Crystal	Symmetry	Case	Theory	Remark	Highest phonon wavenumber at q = 0 (without LO–TO splitting) [1/cm]	lab value
MoNbW$_8$	P-1	biaxially strained by -3% in the (001) plane	PET-OMAD-S (machine-learned potential)	without LO-TO splitting	264	-
Mg3ZnSeTe3	Cm	-	DFT (PBEsol)	without LO-TO splitting	288	-
Al$_6$RhNi$_3$Nb$_2$	I4mm	-	PET-MAD-S 1.6 (machine-learned potential)	without LO-TO splitting	367	-
AlScF$_6$	Fm-3m	-	PET-MAD-S 1.6 (machine-learned potential)	without LO-TO splitting	681	-
delta-gallium monoselenide	P6$_3$mc	-2% strain applied along the [1-100] axis	PET-OMat-S+D3(BJ) (machine-learned potential)	without LO-TO splitting	303	unstrained GaSe (ε, P-6m2): highest zone-centre phonon 307.8 cm⁻¹ (298 K, A1' mode, Raman)
MgCuAl	Cmcm	-	DFT (PBEsol)	without LO-TO splitting	464	-
Zn$_2$Ag$_4$CaSr$_5$	C2/m	-	DFT (PBEsol)	without LO-TO splitting	160	-
Pb$_4$CGe$_3$	P-4m2	biaxially strained by -1.5% in the (001) plane	DFT (PBEsol)	without LO-TO splitting	385	-